r²SCAN run on amorphous InGaZnO4 of low density (5.53 g/cm³), O atom (bonded to 1 In, 1 Ga and 1 Zn; 3.56 Å from the defect) at an O vacancy holding one H (charge +1; as H on metal; the missing O was bonded to 1 Ga and 2 Zn; nearest metals Ga at 1.7 Å, Zn at 2.0 Å, Ga at 3.0 Å, Zn at 3.1 Å and Ga at 3.7 Å) (remark: such values missed their lab check; a learned potential made the glass) finished: electric quadrupole coupling constant C_Q of the O-17 nucleus = 3.87 MHz, asymmetry parameter of the nuclear quadrupole interaction = 0.10